Computed values

Compound & Theory & Remark & Base-10 logarithm of the desorption rate constant in s⁻¹ at 200 °C & Base-10 logarithm of the desorption rate constant in s⁻¹ at 300 °C & Base-10 logarithm of the desorption rate constant in s⁻¹ at 400 °C \\
\hline
SiH3OC(CH3)(CHC(CH3)(O)) adsorbed on Mo(321) & detailed balance with unit sticking on rev-vdW-DF2 & this method missed its lab check on binding energies; a lower, chelated state may have been missed; some starts fell apart, so it may be short-lived & -25.3 & -17.4 & -11.8 \\
H$_2$O adsorbed on tetragonal MoSi$_2$(110) with mixed Mo/Si termination & detailed balance with unit sticking on rev-vdW-DF2 & this method missed its lab check on binding energies & 8.1 & 9.3 & 10.0 \\
AlH$_3$ adsorbed on the Ru (0001) facet & detailed balance with unit sticking on r2SCAN+rVV10//rev-vdW-DF2 & the same calculation in rev-vdW-DF2 missed its lab check on binding energies & -27.3 & -19.8 & -14.5 \\
C$_6$H$_6$ adsorbed on the Rh (211) facet & detailed balance with unit sticking on rev-vdW-DF2 & this method missed its lab check on binding energies & -9.5 & -4.9 & -1.7 \\